Calculated properties

| Crystal | Space group | Theory | Computed smallest direct gap [eV] |
|---|---|---|---|
| BeHg$_2$SeTe$_2$ | Imm2 | HSE06 | 0.793 |